First-principles data

| Crystal | Case | Method | Remark | Molecular ΔE_ads (negative for binding) [eV] |
|---|---|---|---|---|
| AlN(0001), with NH2 on three in four of the top Al atoms and NH3 on the rest | tetrakis(ethylmethylamido)hafnium adsorbed, 1.00 nm² cell | rev-vdW-DF2//r²SCAN+rVV10 | not checked against measurements; crowded by its periodic images; the polar slab has an unscreened field | -0.88 |
| clean (110) surface of tungsten | bis(tert-butylimido)bis(dimethylamido)molybdenum adsorbed on a full inhibitor layer of trimethoxy(propyl)silane (bound by Si(nPr)(OMe)3 → SiC5H13O2* + CH2O* + ½ H2; 2.0 per nm²), 1.48 nm² periodic slab model | rev-vdW-DF2//r²SCAN+rVV10 | not checked against measurements | -0.76 |
| native copper oxide modeled as Cu₂O(100) with 5.6 bridging OH nm⁻² | bis(ethylcyclopentadienyl)ruthenium adsorbed on a full inhibitor layer of (dimethylamino)trimethylsilane (bound by SiMe3(NMe2) + H* → SiC3H9* + C2H7N; 2.8 per nm²), less one molecule per cell,, 1.43 nm² periodic slab model | rev-vdW-DF2//r²SCAN+rVV10 | not checked against measurements | -0.73 |
| amorphous HfO2 with 6.7 OH per nm² | tetrakis(ethylmethylamido)hafnium adsorbed on a full inhibitor layer of butylphosphonic acid (bound by BuPO3H2 + OH* → PC4H10O3* + H2O; 3.3 per nm²), 1.19 nm² cell | optB88-vdW//r²SCAN+rVV10 | not checked against measurements; one patch of a glass that a learned potential made | -1.11 |
| clean (110) surface of molybdenum | tetrakis(dimethylamido)molybdenum adsorbed on a full inhibitor layer of acetylacetone (enol) (bound by Hacac → C5H7O2* + ½ H2; 3.3 per nm²), 1.54 nm² periodic slab model | r²SCAN+rVV10 | not checked against measurements | -0.73 |
| dimerized (100) face of Si₀.₅Ge₀.₅ (2×1 reconstruction, every dimer atom singly Cl-terminated) | methylsilane adsorbed, 1.22 nm² periodic slab model | optB88-vdW//r²SCAN+rVV10 | not checked against measurements; one random arrangement of the alloy | -0.26 |
| amorphous SiO₂ surface with an OH density of 4.1 nm⁻² | MoCl5 adsorbed on a full inhibitor layer of CF3COOH (bound by CF3COOH + OH* → C2O2F3* + H2O; 3.4 per nm²), 1.45 nm² periodic slab model | HSE06-D3(BJ)//r²SCAN+rVV10 | not checked against measurements; one patch of a glass that a learned potential made; the slab has a lower form | -0.56 |
| 2×1-reconstructed Ge(100) with both atoms of each dimer terminated by one H apiece | GeH4 adsorbed, 1.28 nm² periodic slab model | ωB97M-V//r²SCAN+rVV10 | not checked against measurements | -0.28 |
| 2×1-reconstructed Si(100) with both atoms of each dimer terminated by one H apiece | bis(ethylcyclopentadienyl)ruthenium adsorbed on a full inhibitor layer of butylphosphonic acid (bound by BuPO3H2 + H* → PC4H10O3* + H2; 5.1 per nm²), 1.18 nm² periodic slab model | optB88-vdW//r²SCAN+rVV10 | not checked against measurements | -0.84 |
| clean (100)-oriented TiN surface | MoO2Cl2 adsorbed on a full inhibitor layer of pyridine (bound by pyridine → C5H4N* + ½ H2; 4.5 per nm²), 1.78 nm² periodic slab model | rev-vdW-DF2//r²SCAN+rVV10 | not checked against measurements; the adsorbed precursor is ionized, so this holds only at about one per cell | -0.92 |
| a-Si₃N₄ with an areal density of 4.3 per nm² for NH₂ and 4.3 per nm² for NH | tetrakis(dimethylamido)titanium adsorbed on a full inhibitor layer of acetic acid (bound by AcOH + NH2* → C2H3O2* + NH3; 4.3 per nm²), less one molecule per cell,, 1.16 nm² periodic slab model | rev-vdW-DF2//r²SCAN+rVV10 | not checked against measurements; one patch of a glass that a learned potential made; the slab has a lower form | -0.70 |
| hydroxylated monoclinic ZrO₂(-111) with 4.5 bridging OH nm⁻² | tricarbonyl(trimethylenemethane)ruthenium adsorbed on a full inhibitor layer of (dimethylamino)trimethylsilane (bound by SiMe3(NMe2) + H* → SiC3H9* + C2H7N; 3.0 per nm²), 1.33 nm² periodic slab model | HSE06-D3(BJ)//r²SCAN+rVV10 | not checked against measurements | -0.50 |
| clean C54-TiSi₂(001) surface | tricarbonyl(trimethylenemethane)ruthenium adsorbed on a full inhibitor layer of 3-hexyne (bound by hexyne → C6H9* + H*; 2.6 per nm²), less one molecule per cell,, 1.57 nm² periodic slab model | r²SCAN+rVV10 | not checked against measurements; the slab has a lower form | -1.05 |
| clean (0001) surface of ruthenium | N,N-dimethylaniline adsorbed, 1.01 nm² periodic slab model | RPBE//r²SCAN+rVV10 | not checked against measurements | -0.53 |
| amorphous Al2O3 with 7.2 OH per nm² | tricarbonyl(cycloheptatriene)molybdenum adsorbed on a full inhibitor layer of bis(dimethylamino)dimethylsilane (bound by SiMe2(NMe2)2 + H* → SiC4H12N* + C2H7N; 1.8 per nm²), 1.11 nm² cell | ωB97M-V//r²SCAN+rVV10 | not checked against measurements; one patch of a glass that a learned potential made; the slab has a lower form | -0.74 |
| amorphous TiO2 with 4.1 OH per nm² | MoO2Cl2 adsorbed on a full inhibitor layer of (dimethylamino)trimethylsilane (bound by SiMe3(NMe2) + H* → SiC3H9* + C2H7N; 3.4 per nm²), less one molecule per cell,, 1.46 nm² cell | rev-vdW-DF2//r²SCAN+rVV10 | not checked against measurements; one patch of a glass that a learned potential made | -0.65 |
| a-MoO₃ with 4.1 OH/nm² (Mo native oxide model) | H2O adsorbed on a full inhibitor layer of acetylacetone (enol) (bound by Hacac + OH* → C5H7O2* + H2O; 4.1 per nm²), 1.46 nm² periodic slab model | ωB97M-V//r²SCAN+rVV10 | r2SCAN+rVV10 missed its lab check on layers' densities and losses; includes a rearrangement of the surface; one patch of a glass that a learned potential made; the inhibitor has turned some surface atoms into loose molecules, and may etch | -0.97 |
| clean (111) surface of copper | HfI4 adsorbed on a full inhibitor layer of butanethiol (bound by BuSH → C4H9S* + ½ H2; 6.1 per nm²), 1.48 nm² periodic slab model | rev-vdW-DF2//r²SCAN+rVV10 | not checked against measurements | -0.38 |
| model native oxide of W: a-WO₃, 4.1 OH nm⁻² | H2 adsorbed on a full inhibitor layer of (dimethylamino)trimethylsilane (bound by SiMe3(NMe2) + H* → SiC3H9* + C2H7N; 2.7 per nm²), 1.46 nm² periodic slab model | ωB97M-V//r²SCAN+rVV10 | r2SCAN+rVV10 missed its lab check on layers' densities and losses; one patch of a glass that a learned potential made | -0.09 |